DFT results

## tetragonal Mg$_{4}$NiAg (P4/mmm, No. 123)
DFT (r2SCAN) results
ε$_{2}$ at 3 eV excluding the intraband (Drude) term: 8.4
ε$_{2}$ at 5 eV excluding the intraband (Drude) term: 2.3

## cubic Co$_{4}$B$_{6}$O$_{13}$ (I$\bar{4}$3m, No. 217)
r2SCAN+U results
⟨μ$_{spin}$(Co)⟩ including induced moments: 3 μB

## orthorhombic KNaSe (Pnma, No. 62)
GW (G0W0 from r2SCAN) results
computed lowest direct bandgap: 4.15 eV
QP renormalization factor Z$_{VBM}$: 0.78
Z$_{CBM}$: 0.83
computed band-gap energy (incl. SOC): 4.06 eV
computed lowest direct bandgap including spin-orbit interaction: 4.06 eV

## triclinic Fe$_{2}$TiV$_{3}$(PO$_{4}$)$_{6}$ (P1, No. 1)
r2SCAN+U results
bulk modulus divided by modulus of rigidity: 3.24
longitudinal sound velocity v$_{L}$: 7.78 km s⁻¹
speed of sound (transverse waves): 3.64 km s⁻¹
average sound speed v$_{avg}$: 4.10 km s⁻¹
T$_{Debye}$: 531 K
glass limit of κ$_{lat}$: 1.6 W/m-K

## tetragonal YBiOSe$_{2}$ (P4/nmm, No. 129)
r2SCAN shifted to the HSE06 gap + spin-orbit coupling results
long-wavelength refractive index: 4.71
high-frequency dielectric constant ε$_{∞}$: 22.2
long-wavelength birefringence: 2.334
optical anisotropy Δn (589 nm): 0.852
threshold energy for direct absorption of 1 per micrometer: 0.46 eV
computed absorption onset relative to the band gap: 0.02 eV

## orthorhombic EuNi$_{2}$Ga$_{3}$ (Cmcm, No. 63)
DFT (r2SCAN) results
plasma energy: 2.85 eV
rms band velocity at the Fermi level: 2.93 ×10⁵ m/s
figure of merit ρ$_{0λ}$: 19.2 ×10⁻¹⁶ Ω m²
lowest plasma frequency ω$_{p}$: 2.66 eV
largest principal plasma frequency: 3.05 eV
figure of merit ρλ along the optimal transport axis: 17.1 ×10⁻¹⁶ Ω m²

## Ac3GaSi3 (Imm2)
DFT (r2SCAN) results
smallest silicon–silicon separation d$_{min}$: 2.47 Å
d$_{NN}$(Ga–Si): 2.48 Å
d$_{NN}$(Ac–Si): 3.27 Å

## tetragonal Zr$_{4}$AlAs (P4/mcc, No. 124)
DFT (r2SCAN) results
elastic stiffness constant C$_{11}$: 190 GPa
elastic stiffness constant C$_{12}$: 69.7 GPa
elastic stiffness constant C$_{13}$: 81.3 GPa
elastic stiffness constant C$_{33}$: 213 GPa
elastic stiffness constant C$_{44}$: 101 GPa
elastic stiffness constant C$_{66}$: 71.0 GPa